α-cristobalite SiO2(101) surface with a single-silanol density of 4.9 nm⁻², reaction O-Ni(iPr-amd)* + H2 → O-NiH* + HiPr-amd (co-reactant's ligand exchange; following O-H* + Ni(iPr-amd)2 → O-Ni(iPr-amd)* + HiPr-amd; the grafted Ni is bonded to one O and one OH of the surface; iPr-amd = N,N'-diisopropylacetamidinato), lateral cell area of 1.63 nm²; RPBE//r2SCAN+rVV10 (remark: r2SCAN+rVV10 missed its lab check on barriers; a spin crossing wasn't calculated; the reference surface isn't in its lowest form; the reference surface relaxed to a lower form; the saddle may be that of another motion); apparent activation energy (TS relative to the separated reactants) 0.82 eV; activation energy of the reverse reaction starting from the adsorbed products 1.36 eV; maximum uphill energy along the full pathway through desorption, from any state to any later one 1.02 eV